{"formula": "Y3Pd2Cu", "sg": "P21/m", "xc": "r²SCAN", "elastic modulus c11 [GPa]": 117, "elastic modulus c12 [GPa]": 75.7, "elastic modulus c13 [GPa]": 62.4, "elastic modulus c22 [GPa]": 117, "elastic modulus c23 [GPa]": 67.6, "elastic modulus c33 [GPa]": 102}